* chalcopyrite AgInTe2: r2SCAN+rVV10 bulk elastic modulus 45 GPa; vs observed: bulk modulus = 29.6 GPa (chalcopyrite)
* La2ZrPt3Ge4 in P-4m2: DFT (r2SCAN) bulk elastic modulus 124 GPa
* SrPtO3 in Cmcm: DFT (r2SCAN) bulk elastic modulus 163 GPa
* (H3O)UVO6 in P21/c: r2SCAN+rVV10 bulk elastic modulus 46 GPa
* AgCuZnSiTe4 in I-4: r2SCAN+rVV10 bulk elastic modulus 55 GPa
* Y4CuAg2Al in R-3m: DFT (r2SCAN) bulk elastic modulus 71 GPa
* Y2SnSe4 in Fd-3m: r2SCAN+rVV10 bulk elastic modulus 51 GPa
* Pu(SO4)(TeO3) in P21/c: r2SCAN+rVV10 bulk elastic modulus 60 GPa
* Ti3NbIn2C2 in P3m1: DFT (r2SCAN) bulk elastic modulus 148 GPa
* BaSmFe2O5 in P4/mmm: r2SCAN+U bulk elastic modulus 146 GPa
* NbRhIr2 in P4/mmm: DFT (r2SCAN) bulk elastic modulus 317 GPa
* Zn2InSiAs4 in I-42m: DFT (r2SCAN) bulk elastic modulus 68 GPa
* MgHfO3 in R3c: DFT (r2SCAN) bulk elastic modulus 172 GPa
* ZnAlAsSe in R3m: DFT (r2SCAN) bulk elastic modulus 70 GPa
* Cs2Ni3S4 in P63/mmc: r2SCAN+rVV10 bulk elastic modulus 32 GPa
* FrMgI3 in P63/mmc: r2SCAN+rVV10 bulk elastic modulus 15 GPa
* TiMo3 in Fm-3m: DFT (r2SCAN) bulk elastic modulus 230 GPa
* Sr2AlRuO6 in Fm-3m: DFT (r2SCAN) bulk elastic modulus 186 GPa
* IrAl5 in I4/mcm: DFT (r2SCAN) bulk elastic modulus 119 GPa
* Sc2Rh5ZnB2 in P4/mbm: DFT (r2SCAN) bulk elastic modulus 205 GPa
* C2H6CoO6 in P21/c: r2SCAN+U+rVV10 bulk elastic modulus 30 GPa
* Rh4Cu3Ge in I4/mmm: DFT (r2SCAN) bulk elastic modulus 214 GPa
* Sr2CaMg in P4mm: DFT (r2SCAN) bulk elastic modulus 17 GPa
* YRhPdIn in F-43m: DFT (r2SCAN) bulk elastic modulus 126 GPa
* LuCuAs2 in P4/nmm: DFT (r2SCAN) bulk elastic modulus 99 GPa
* Ba2CoInO5 in P21: r2SCAN+U bulk elastic modulus 78 GPa
* ZrCu7Ga5 in Imm2: DFT (r2SCAN) bulk elastic modulus 137 GPa
* Ba3Au4Ge4 in Immm: DFT (r2SCAN) bulk elastic modulus 61 GPa
* Co3NiB4 in Pm: DFT (r2SCAN) bulk elastic modulus 313 GPa
* W2MnB2 in P4/mbm: DFT (r2SCAN) bulk elastic modulus 314 GPa
* EuBi2O4Br in P4/mmm: DFT (r2SCAN) bulk elastic modulus 71 GPa
* Hf3SnB in Cmcm: DFT (r2SCAN) bulk elastic modulus 132 GPa